r²SCAN, for the best-conducting or the mean polarisation run on Sr3V2WO9 (P4/mmm) finished: energy ħω_pl of the lowest plasma resonance (highest-conductivity or mean polarisation) = 1.62 eV
r²SCAN, for the best-conducting or the mean polarisation run on NiCu11Al8 (R-3m) (remark: above a zero of ε1 at 1.52 eV that is too damped to count) finished: energy ħω_pl of the lowest plasma resonance (highest-conductivity or mean polarisation) = 16.51 eV
r²SCAN, for the best-conducting or the mean polarisation run on L10 NiCu (P4/mmm, No. 123) finished: energy ħω_pl of the lowest plasma resonance (highest-conductivity or mean polarisation) = 4.84 eV
r²SCAN, for the best-conducting or the mean polarisation run on Mg3Zr9C2N10 (P31m, No. 157) (remark: above a zero of ε1 at 1.23 eV that is too damped to count) finished: energy ħω_pl of the lowest plasma resonance (highest-conductivity or mean polarisation) = 15.04 eV